{"compound": "reaction Co(iPr-amd)2(g) + 2 SiH3N(CH3)2(g) → CoSi2(s) + 4 CH2CNCCH(g) + 2 CH3NCH2(g) + 15 H2(g)", "system": "iPr-amd: N,N'-diisopropylacetamidinate", "method": "ωB97M(2) with measured sublimation enthalpies and rev-vdW-DF2's formation energy of the solid", "remark": "the same calculation in ωB97M-V missed its lab check", "reaction enthalpy at 298 K [eV]": 23.13}
{"compound": "reaction Mo(N(CH3)2)4(g) → Mo(s) + 8/3 CH3NCH2(g) + 2/3 N2(g) + 8/3 CH4(g)", "method": "CCSD(T) with measured sublimation enthalpies", "reaction enthalpy at 298 K [eV]": -1.22}
{"compound": "reaction Ru(PhEt)(chd)(g) + 5/2 CH3OH(g) → Ru(s) + 7 C2H4(g) + 5/2 CO(g)", "system": "PhEt: ethylbenzene, chd: 1,3-cyclohexadiene", "method": "CCSD(T) with measured sublimation enthalpies", "reaction enthalpy at 298 K [eV]": 4.11}
{"compound": "reaction Rh(EtCp)(chd)(g) + 14 H2O(g) → Rh(s) + C6H6(g) + 7 CO2(g) + 39/2 H2(g)", "system": "chd: 1,3-cyclohexadiene", "method": "ωB97M(2) with measured sublimation enthalpies", "remark": "the same calculation in ωB97M-V missed its lab check", "reaction enthalpy at 298 K [eV]": 5.74}
{"compound": "reaction 1/2 Co2(CO)8(g) + 4 N2O(g) → Co(s) + 4 CO2(g) + 4 N2(g)", "method": "ωB97M-V with measured sublimation enthalpies", "remark": "this method missed its lab check", "reaction enthalpy at 298 K [eV]": -14.94}
{"compound": "the reaction Ir(CH2CHCH2)(CO)3(g) + 6 N2O(g) → Ir(s) + 3 CO2(g) + 3 CO(g) + 5/2 H2(g) + 6 N2(g)", "method": "ωB97M(2) with measured sublimation enthalpies", "remark": "the same calculation in ωB97M-V missed its lab check", "reaction enthalpy at 298 K [eV]": -16.11}
{"compound": "reaction Pt(MeCp)(CH3)3(g) + 26 H2O2(g) → Pt(s) + 9 CO2(g) + 34 H2O(g)", "method": "ωB97M-V with measured sublimation enthalpies", "remark": "this method missed its lab check", "reaction enthalpy at 298 K [eV]": -86.43}
{"compound": "the reaction Ni(Me-amd)2(g) + 4 HCOOH(g) → Ni(s) + 4 HCN(g) + 8 CO(g) + 11 H2(g)", "system": "Me-amd: N,N'-dimethylacetamidinate", "method": "ωB97M-V with measured sublimation enthalpies", "remark": "this method missed its lab check", "reaction enthalpy at 298 K [eV]": 11.18}
{"compound": "the reaction ScCp3(g) + 5/2 SiH2Cl2(g) → ScSi(s) + 3 CpH(g) + 3/2 SiHCl3(g) + 1/2 HCl(g)", "method": "ωB97M(2) with measured sublimation enthalpies and rev-vdW-DF2's formation energy of the solid", "remark": "the same calculation in ωB97M-V missed its lab check", "reaction enthalpy at 298 K [eV]": 1.94}
{"compound": "tungsten film growth reaction W(CO)6(g) + 6 O3(g) → W(s) + 6 CO2(g) + 6 O2(g)", "method": "ωB97M(2) with measured sublimation enthalpies", "remark": "the same calculation in ωB97M-V missed its lab check", "reaction enthalpy at 298 K [eV]": -25.14}
{"compound": "reaction Cu(P(CH3)3)Cp(g) + 7/20 H2O(g) → Cu(s) + 19/20 CpH(g) + P(CH3)3(g) + 1/10 CO2(g) + 3/20 CO(g)", "method": "ωB97M-V with measured sublimation enthalpies", "remark": "this method missed its lab check", "reaction enthalpy at 298 K [eV]": 0.00}
{"compound": "reaction Ru(CO)5(g) + Al(CH3)3(g) → RuAl(s) + 3/2 C2H6(g) + 5 CO(g)", "method": "CCSD(T) with measured sublimation enthalpies and rev-vdW-DF2's formation energy of the solid", "reaction enthalpy at 298 K [eV]": -0.16}
{"compound": "5 TiI4 (g) + 32 SiHCl3 (g) → Ti5Si3 (s) + 9 SiCl4 (g) + 20 SiCl3I (g) + 16 H2 (g)", "method": "ωB97M(2) with measured sublimation enthalpies and rev-vdW-DF2's formation energy of the solid", "remark": "the same calculation in ωB97M-V missed its lab check", "reaction enthalpy at 298 K [eV]": 3.03}
{"compound": "reaction 2 Ni(EtCp)2(g) + 3 Al(CH3)3(g) + 5/2 H2(g) → Ni2Al3(s) + 4 cyclo[C(CHCH3)CHCHCHCH](g) + 9 CH4(g)", "method": "ωB97M-V with measured sublimation enthalpies and rev-vdW-DF2's formation energy of the solid", "remark": "this method missed its lab check", "reaction enthalpy at 298 K [eV]": -4.93}
{"compound": "Ti(N(CH3)2)4 + 2 SiH2Cl2 → TiSi2 + 2 HN(CH3)2 + 2 CH3NCH2 + 4 HCl, with TiSi2 as the solid and all other species gaseous", "method": "ωB97M(2) with measured sublimation enthalpies and rev-vdW-DF2's formation energy of the solid", "remark": "the same calculation in ωB97M-V missed its lab check", "reaction enthalpy at 298 K [eV]": 4.70}
{"compound": "reaction Ti(N(CH3)2)2Cl2(g) + 3/2 [AlI3]2(g) + 9/2 H2(g) → TiAl(s) + 2 AlCl(g) + HN(CH3)2(g) + CH3NCH2(g) + 9 HI(g)", "method": "ωB97M(2) with measured sublimation enthalpies and rev-vdW-DF2's formation energy of the solid", "remark": "the same calculation in ωB97M-V missed its lab check", "reaction enthalpy at 298 K [eV]": 14.55}